Computed values

AsBaBrMg [P4/nmm], +2% biaxial strain parallel to (110)
functional: GGA-PBEsol
volume: 29.2 Å³/atom

BiCsF$_6$Na$_2$ [R3]
functional: GGA-PBEsol
volume: 17.4 Å³/atom